{"compound": "Ru₂PuSi₂", "space_group": "No. 139", "system": "substitutional lanthanum impurity at the plutonium site (La_Pu), 1 out of 5", "method": "DFT-PBEsol", "cell parameter a [Å]": 4.124, "c-axis length [Å]": 9.702, "mean dopant–neighbour distance over the 16 closest atoms [Å]": 3.194, "volumetric strain based on volume per atom [%]": 1.359}
{"compound": "Al₂Ga₂BAs₅", "space_group": "No. 160", "system": "substitutional silicon impurity at the aluminum site (Si_Al) (site 2 of 2), 1 out of 8", "method": "r2SCAN+rVV10", "remark": "doubtful", "substitution energy [eV]": 1.83}